When NaAlMo2O8 in C2/c is calculated with r2SCAN, the theoretical band gap is 4.24 eV. In the lab, it shows an optical gap of 4.5 eV (monoclinic, ceramic, diffuse reflectance).